HfTi5C3N3 in No. 8, under biaxial strain of +2.4% in the (100) plane
functional: r2SCAN
longest N–X distance (X = first-shell neighbor): 2.255 Å
out-of-plane strain ε⊥ for the (100) orientation: -1.115 %

tin selenide (SnSe), sheet
functional: MACE-MPA-0 (machine-learned potential)
lowest optical-branch frequency at the BZ center (negative for an imaginary mode): 42.91 cm⁻¹

VNiCu in No. 44, uniaxial strain ∥ [001]: +1.5%
functional: r2SCAN
density of states at the Fermi level: 0.604 states/eV per atom
average Fermi velocity: 3.812 10⁵ m/s

Hf2ZrTiN4 in Cmmm
functional: PBEsol
a: 6.280 Å
b-axis lattice constant: 8.884 Å
unit cell dimension c: 3.147 Å
crystallographic density Dx: 10.44 g/cm³
average nearest-neighbor distance ⟨dNN⟩: 2.197 Å
minimum first-shell distance around Hf: 2.222 Å

B4P3N in P-43m
functional: PBE
formation energy: -0.28 eV atom⁻¹

Bi6TeSe5 in No. 156
functional: B3LYP
computed direct band gap: 0.475 eV

wurtzite gallium phosphide, under biaxial strain of +1% in the (10-10) plane
functional: LDA
elastic strain energy: 2.280 meV atom⁻¹
mean in-plane normal stress in the tension-positive convention: 1.876 GPa

Ru4SiPd in No. 187
functional: PBEsol
total magnetic moment per atom: 0.14 μB per atom